{"compound": "paraelectric antimony sulfoiodide", "system": "Sb-121 Moessbauer spectrometry", "method": "r2SCAN+rVV10", "isomer shift against InSb (Sb) [mm/s]": -6.40, "quadrupole coupling (Sb) [mm/s]": 8.79, "field gradient Vzz (Sb) [×10²¹ V/m²]": -20.0, "field gradient's asymmetry (Sb)": 0.09}
{"compound": "Al₃RhScY₂Ge₂", "space_group": "Amm2, no. 38", "method": "r²SCAN", "bulk modulus [GPa]": 104}
{"compound": "Cs2KInSb2", "space_group": "Ibam", "method": "r2SCAN+rVV10", "hydrostatic bulk modulus [GPa]": 15.2}
{"compound": "GaCu₅Y₆", "space_group": "Cmmm, no. 65", "method": "r²SCAN", "plasma frequency [eV]": 3.46, "rms Fermi velocity [×10⁵ m/s]": 4.32, "resistivity times mean free path [×10⁻¹⁶ Ω m²]": 18.6, "lowest plasma frequency [eV]": 3.28, "highest plasma frequency [eV]": 3.64, "resistivity times mean free path along best axis [×10⁻¹⁶ Ω m²]": 17.0}
{"compound": "SnSbF₅", "space_group": "Cc, no. 9", "method": "r²SCAN", "elastic constant (C46) [GPa]": 2.0}
{"compound": "Zn₁₇AgY", "space_group": "R3m, no. 160", "method": "r²SCAN", "absorption of a small sphere in water (400 to 700 nm) [μm²/μm³]": 8.9, "absorption of a small sphere in water (700 to 1350 nm) [μm²/μm³]": 2.9}
{"compound": "Ga₄InIr₃Sr₂", "space_group": "P4̄m2, no. 115", "method": "r²SCAN", "field gradient Vzz (Sr) [×10²¹ V/m²]": 3.19, "field gradient's asymmetry (Sr)": 0.59, "quadrupole coupling size (Sr) [MHz]": 23.5, "highest NQR line (Sr) [MHz]": 3.81, "field gradient Vzz (In) [×10²¹ V/m²]": 1.86, "field gradient's asymmetry (In)": 0.00}
{"compound": "NpP₂O₆F₂", "space_group": "C2/m, no. 12", "method": "r2SCAN+rVV10", "mean Bader charge (Np) [e]": 2.78, "mean Bader charge (P) [e]": 3.92, "mean Bader charge (O) [e]": -1.49, "mean Bader charge (F) [e]": -0.84}
{"compound": "Ga₆Mg₂Ca", "space_group": "Immm, no. 71", "method": "r²SCAN", "remark": "metallic, and in good metals electrons carry most of the heat", "bulk over shear modulus": 1.54, "longitudinal sound speed [km/s]": 4.80, "transverse sound speed [km/s]": 2.83, "mean sound speed [km/s]": 3.14, "Debye temperature [K]": 344, "minimum lattice thermal conductivity [W/(m K)]": 0.79}
{"compound": "Ca₉Sb₃N₂", "space_group": "P3̄m1, no. 164", "method": "r2SCAN+rVV10", "nearest neighbours (Ca–N) [Å]": 2.34, "nearest neighbours (Ca–Sb) [Å]": 3.43}
{"compound": "UBi₃Na₃S₈", "space_group": "R3̄m, no. 166", "method": "r2SCAN+rVV10", "calculated band gap [eV]": 1.00}
{"compound": "Al₄NiMn₃", "space_group": "P4/mmm, no. 123", "method": "r²SCAN", "resistivity times mean free path along worst axis [×10⁻¹⁶ Ω m²]": 16.7, "spin polarisation of current [%]": -4}
{"compound": "InScMgCl₆", "space_group": "P3̄1c, no. 163", "method": "r2SCAN+rVV10 shifted to the HSE06 gap", "onset of direct absorption at 1 per μm [eV]": 3.84, "calculated onset above band gap [eV]": 0.24, "onset of direct absorption at 10 per μm [eV]": 3.95, "direct absorption at 589 nm [per μm]": 0.00, "efficiency of an ideal solar cell 0.5 μm thick by direct absorption [%]": 0.2}
{"compound": "SnCu₅P", "space_group": "P4/mmm, no. 123", "system": "Sn-119 Moessbauer spectrometry", "method": "r²SCAN", "isomer shift against CaSnO3 or SnO2 (Sn) [mm/s]": 1.57, "quadrupole splitting (Sn) [mm/s]": 0.87, "field gradient Vzz (Sn) [×10²¹ V/m²]": -10.4, "field gradient's asymmetry (Sn)": 0.00}
{"compound": "Pt₃PdS₈", "space_group": "R3̄m, no. 166", "method": "r2SCAN+rVV10", "formation energy [eV per atom]": -0.39}
{"compound": "ScY₃Se₄", "space_group": "Cmmm, no. 65", "method": "r²SCAN", "remark": "metallic, and in good metals electrons carry most of the heat", "bulk over shear modulus": 2.24, "longitudinal sound speed [km/s]": 4.89, "transverse sound speed [km/s]": 2.59, "mean sound speed [km/s]": 2.89, "Debye temperature [K]": 303, "minimum lattice thermal conductivity [W/(m K)]": 0.69}
{"compound": "ZrInCuSeS₂", "space_group": "Cmcm, no. 63", "method": "r²SCAN", "remark": "elastically unstable", "density [g/cm³]": 5.11}
{"compound": "FeMgPb₂O₆", "space_group": "R3, no. 146", "method": "r2SCAN+U", "electrons per atom (filled shells, O 2p)": 5.0, "band centre from the Fermi level (filled shells, O 2p) [eV]": -3.42}
{"compound": "MgBaRb₂F₆", "space_group": "P2₁/c, no. 14", "method": "r²SCAN", "distance to the next valence band [eV]": 0.00}
{"compound": "AgK₃Te₄", "space_group": "Immm, no. 71", "method": "r2SCAN+rVV10", "formation energy [eV per atom]": -0.72}
{"compound": "Zr2CoCu", "space_group": "Fm-3m", "method": "r²SCAN", "mean Bader basin volume (Zr) [Å³]": 15.1, "mean Bader basin volume (Co) [Å³]": 19.6, "mean Bader basin volume (Cu) [Å³]": 18.2}
{"compound": "AlY₄SiO₈N", "space_group": "P2₁/c, no. 14", "method": "r²SCAN", "mean Bader basin volume (Y) [Å³]": 12.8, "mean Bader basin volume (Al) [Å³]": 3.6, "mean Bader basin volume (Si) [Å³]": 2.9, "mean Bader basin volume (O) [Å³]": 15.9, "mean Bader basin volume (N) [Å³]": 17.3}
{"compound": "Ga₂CoSc", "space_group": "Cmcm, no. 63", "method": "r²SCAN", "formation energy [eV per atom]": -0.50}
{"compound": "ordered Ba₀.₅Sr₂.₅Ga₂", "space_group": "C2/m, no. 12", "method": "r²SCAN", "mean Bader basin volume (Ba) [Å³]": 33.0, "mean Bader basin volume (Sr) [Å³]": 25.8, "mean Bader basin volume (Ga) [Å³]": 49.5}